DFT results

At the harmonic transition-state theory on rev-vdW-DF2 level, the Langmuir–Hinshelwood step H2* + O* → OH* + H* on the (0001) surface of Ru precovered with 7.9 O per nm² (1.02 nm² surface supercell) (remark: this method missed its lab check on clean surfaces' barriers) shows a lg(k_f/s⁻¹) at 200 °C, site-normalised, unit coverages of 5.7, a lg(k_f/s⁻¹) at 300 °C, site-normalised, unit coverages of 6.9, a lg(k_f/s⁻¹) at 400 °C, site-normalised, unit coverages of 7.8 and a log10 of the backward rate constant in site⁻¹ s⁻¹ at 300 °C and unit coverages of 5.5. According to harmonic transition-state theory on RPBE//rev-vdW-DF2, OBO* dissociation to BO* + O* at the (211) surface of iridium (remark: the barrier may be too low, as DFT didn't follow the whole path) has a log10 of the forward rate constant in s⁻¹ at 200 °C of -1.6, a log10 of the forward rate constant in s⁻¹ at 300 °C of 0.8, a log10 of the forward rate constant in s⁻¹ at 400 °C of 2.5 and a log10 of the backward rate constant in site⁻¹ s⁻¹ at 300 °C and unit coverages of 5.3. At the harmonic transition-state theory on rev-vdW-DF2 level, SiF2* dissociation to SiF* + F* at the (321) surface of molybdenum (remark: this method missed its lab check on barriers) shows a log10 of the forward rate constant in s⁻¹ at 200 °C of 11.2, a log10 of the forward rate constant in s⁻¹ at 300 °C of 11.5, a log10 of the forward rate constant in s⁻¹ at 400 °C of 11.7, a log10 of the backward rate constant in site⁻¹ s⁻¹ at 300 °C and unit coverages of 3.6 and a log10 of the probability of reaction per surface impingement from the gas at 300 °C of 0.0. At the harmonic transition-state theory on r2SCAN+rVV10//rev-vdW-DF2 level, the reaction Rh(MeCp)(chd)* + O* → Rh(cyclo[CH2CHCHCHCHCH])(MeCp)* + OH* on Rh(111) (chd: 1,3-cyclohexadiene) (remark: the same calculation in rev-vdW-DF2 missed its lab check on barriers; the slab's lower magnetic state isn't used) shows a lg(k_f/s⁻¹) at 200 °C, site-normalised, unit coverages of -0.4, a lg(k_f/s⁻¹) at 300 °C, site-normalised, unit coverages of 1.9, a lg(k_f/s⁻¹) at 400 °C, site-normalised, unit coverages of 3.5 and a log10 of the backward rate constant in site⁻¹ s⁻¹ at 300 °C and unit coverages of -18.3. At the harmonic transition-state theory on rev-vdW-DF2 level, the splitting of surface-bound SiH2SiH2 into 2 surface-bound SiH2 fragments on silicon-terminated NiSi2(111) (remark: this method missed its lab check on barriers) shows a log10 of the forward rate constant in s⁻¹ at 200 °C of 1.7, a log10 of the forward rate constant in s⁻¹ at 300 °C of 3.6, a log10 of the forward rate constant in s⁻¹ at 400 °C of 4.9 and a log10 of the backward rate constant in site⁻¹ s⁻¹ at 300 °C and unit coverages of 7.0.